Calculated properties

| Compound | Symmetry | Functional | Remark | Result |
|---|---|---|---|---|
| PbCd$_2$S$_3$ | Imm2 | LDA | doubtful | direction-averaged hole mass m$_h$ (harmonic mean) 1.144 m_0 |
| BTaO$_4$ | F$\bar{4}$3m | r2SCAN | doubtful | direction-averaged hole mass m$_h$ (harmonic mean) 1.897 m_0 |
| InAlBP3 | Pmn21 | PBEsol | - | direction-averaged hole mass m$_h$ (harmonic mean) 0.286 m_0; G$_H$ 52.66 GPa; VRH Young's modulus 132.5 GPa; ν$_{VRH}$ 0.258; Vickers hardness H$_V$ from an empirical formula 7.951 GPa |
| Al$_4$PAs$_3$ | P3m1 | r2SCAN | - | direction-averaged hole mass m$_h$ (harmonic mean) 0.355 m_0 |
| Ba$_2$GaO$_3$Br | P4/nmm | r2SCAN | - | direction-averaged hole mass m$_h$ (harmonic mean) 1.743 m_0 |
| Rb$_5$AgSOTe | P4mm | mBEEF | doubtful | direction-averaged hole mass m$_h$ (harmonic mean) 2.934 m_0 |
| Li$_3$ClI$_2$ | Imm2 | AM05 | - | direction-averaged hole mass m$_h$ (harmonic mean) 1.125 m_0 |
| Mg$_2$CdTe$_2$Se | Cmc2$_1$ | PBEsol | - | direction-averaged hole mass m$_h$ (harmonic mean) 0.369 m_0; G$_H$ 12.50 GPa; VRH Young's modulus 34.03 GPa; highest Γ-point phonon frequency of the simulation cell 271.5 1/cm; energy relative to the composition-weighted average of Mg$_2$CdTe$_3$ and Mg$_2$CdSe$_3$ in their Cmc21 forms 15.80 meV/atom; ν$_{VRH}$ 0.361 |